First-principles data

[optB88-vdW//r2SCAN+rVV10] clean W(110), reaction Mo(NtBu)2(NMe2)2 → Mo(NtBu)(NMe2)2* + NtBu* (Mo(NtBu)2(NMe2)2 = bis(tert-butylimido)bis(dimethylamido)molybdenum) at a full inhibitor layer of aniline (bound by aniline → C6H6N* + ½ H2; 2.7 per nm²), less one molecule per cell,, 1.48 nm² periodic slab model (remark: not checked against measurements; from a constrained structure, not a true saddle): transition-state energy (relative to the separated reactants) = 1.14 eV, activation barrier (from the adsorbed state) = 2.50 eV, shift of the transition-state energy by the inhibitor (inhibited less uninhibited surface, each at its best site) = 5.64 eV
[r2SCAN+rVV10] bare Cu(100), reaction HfCp(NMe2)3 → C11H22HfN3* + H* (by C-H scission; HfCp(NMe2)3 = (cyclopentadienyl)tris(dimethylamido)hafnium), 1.01 nm² cell (remark: crowded by its periodic images): Bader charge of the reacting Cu atom at the transition state = 0.17 e, Bader charge of the reacting C atom at the transition state = 0.23 e, Bader charge of the reacting H atom at the transition state = -0.13 e
[r2SCAN+rVV10] bare TiN(100) slab, reaction [C7H6O]* + Ru(tmm)(CO)3 → [C7H6O]Ru(tmm)(CO)2* + CO (Ru(tmm)(CO)3 = tricarbonyl(trimethylenemethane)ruthenium) at a full inhibitor layer of benzaldehyde (bound by benzaldehyde → benzaldehyde*; 2.2 per nm²), 1.78 nm² periodic slab model (remark: an unconfirmed saddle; other bonds change too): Bader charge of the reacting O atom at the transition state = -1.17 e, Bader charge of the reacting Ru atom at the transition state = 0.93 e, Bader charge of the reacting C atom at the transition state = 1.12 e
[transition-state theory on r2SCAN+rVV10] dried a-SiO₂ substrate with strained Si exposed at the surface and free OH at 1.4 groups/nm², HfCl4 adsorbed on a full inhibitor layer of (dimethylamino)trimethylsilane (bound by SiMe3(NMe2) → SiC3H9* + C2H6N*; 0.7 per nm²), 1.45 nm² periodic slab model (remark: not checked against measurements; one patch of a glass that a learned potential made; the slab has a lower form; with estimated vibrations): Arrhenius activation energy of molecular desorption (250 °C) = 0.91 eV, log10 of the prefactor of molecular desorption in s⁻¹ (250 °C) = 18.1, log10 of the rate constant of molecular desorption in s⁻¹ (150 °C) = 7.3, log10 of the rate constant of molecular desorption in s⁻¹ (250 °C) = 9.4, log10 of the rate constant of molecular desorption in s⁻¹ (350 °C) = 10.8
[transition-state theory on r2SCAN+rVV10] amorphous HfO₂ surface with 6.7 F atoms per nm², reaction [C4H9S]* + MoO2Cl2 → Cl* + [C4H9S]MoO2Cl at a full inhibitor layer of butanethiol (bound by BuSH + F* → C4H9S* + HF; 4.2 per nm²), less one molecule per cell,, in-plane cell area 1.19 nm², pressure of the gas 10 Pa (remark: not checked against measurements; from a constrained structure, not a true saddle; one patch of a glass that a learned potential made; other bonds change too; the slab has a lower form; the true top may be higher; with estimated vibrations): log10 of the net rate per site in s⁻¹, ignoring competing reactions (250 °C) = 1.5, log10 of the net rate per site in s⁻¹, ignoring competing reactions (400 °C) = 0.9, log10 of the net rate per site in s⁻¹, ignoring competing reactions (550 °C) = 0.6
[transition-state theory on optB88-vdW//r2SCAN+rVV10] clean Ru(10-10), MoO2Cl2 adsorbed on a full inhibitor layer of (dimethylamino)trimethylsilane (bound by SiMe3(NMe2) → SiC5H14N* + ½ H2; 2.2 per nm²), 0.92 nm² periodic slab model (remark: not checked against measurements; its electronic state is in doubt; r2SCAN+rVV10's magnetism here may be an artefact; with estimated vibrations): Arrhenius activation energy of molecular desorption (400 °C) = 3.34 eV, log10 of the rate constant of molecular desorption in s⁻¹ (250 °C) = -14.8, log10 of the rate constant of molecular desorption in s⁻¹ (400 °C) = -7.6, log10 of the rate constant of molecular desorption in s⁻¹ (550 °C) = -3.1